Computed values

Formula  Functional  Remark  Activation energy for hopping down over the step edge, starting at the upper edge [eV]
single Mo adatom at an A step (with a square microfacet) of Zr(0001)  RPBE  the same calculation in r2SCAN+rVV10 missed its lab check on barriers; the program warned about an electronic state; the slab's magnetism may be an artefact  0.082